DFT results

r²SCAN molecular dynamics predicts that the recoil ejection of Al from the surface of clean Al(110) surface after addition of 1.1 O/nm² (kick along the outward normal to Al, 6 Al-Al and 1 Al-O bonds to the surface, 0.43 Å below the highest atom, 0.90 nm² cell at 0 K, one trajectory at 5.551 eV recoil) has an E⊥(Al) at t = 8.53 fs of 5.19 eV, an E⊥(Al) at t = 17.57 fs of 4.71 eV, an E⊥(Al) at t = 25.48 fs of 4.22 eV, an E⊥(Al) at t = 35.68 fs of 3.44 eV, an E⊥(Al) at t = 47.13 fs of 2.54 eV and an E⊥(Al) at t = 58.12 fs of 1.85 eV.